Simulation summary

According to HSE06 hybrid DFT, BiOAt in Pnma has a computed VBM–CBM gap of 2.04 eV.
According to r2SCAN meta-GGA, K2Lu3Zn5Ge5 in P3m1 has a computed VBM–CBM gap of 0.00 eV.
At the DD-r2SCANH with spin-orbit coupling level, α-TiNBr in Pmmn shows a computed VBM–CBM gap of 1.66 eV.
According to r2SCAN meta-GGA, LaTaO4 in Cmc21 has a computed VBM–CBM gap of 3.88 eV.
According to HSE06 hybrid DFT, monoclinic Sr4Cl5F3 in Pm has a computed VBM–CBM gap of 6.90 eV.
At the GW (G₀W₀@r2SCAN) level, monoclinic Cs2Te5 in C2/m (start: r²SCAN) shows a computed VBM–CBM gap of 1.17 eV.
According to r2SCAN meta-GGA, rhombohedral NaPo6Te2 in R-3 has a computed VBM–CBM gap of 0.00 eV.
At the DD-r2SCANH with spin-orbit coupling level, orthorhombic CuLuPbSe3 in Cmcm shows a computed VBM–CBM gap of 1.46 eV.